First-principles data

| formula | space group | functional | remark | energy of formation [eV/atom] |
|---|---|---|---|---|
| InAlO$_3$ | Pm$\bar{3}$m, #221 | r2SCAN | doubtful: it includes the strain energy of another functional's geometry | -2.14 |